First-principles data

ZnCdSb2Te4Cl2 (C2/m) was studied in PET-MAD-S 1.6 (machine-learned potential) (remark: doubtful: the cell and its end members may not have kept one structure), where its alloy formation enthalpy from the C2/m parent compounds CdSbTe<sub>2</sub>Cl and ZnSbTe<sub>2</sub>Cl equals 13.69 meV/atom.